DFT results

r²SCAN+rVV10 gives Sn$_{3}$Sb$_{4}$ in R$\bar{3}$m an unscreened plasma energy of the conduction electrons of 4.19 eV, a smallest principal Drude plasma energy ħω_p of 4.08 eV, a ħω of the lowest plasmon of 14.81 eV, a plasmonic quality factor −ε$_{1}$/ε$_{2}$ at 633 nm of 1.6, a solar absorptance α$_{s}$ (opaque) of 15 % and a daylight transmittance of a 10 nm film of 13 %.